First-principles data

Calculations on LaLu3O6 [Cm] with DFT-HSE06 yield an elastic Debye temperature θ_D of 339.6 K.
Calculations on monoclinic Y₆C₂NTe₃ [C2/m, monoclinic] with DFT-PBEsol yield an elastic Debye temperature θ_D of 372.1 K.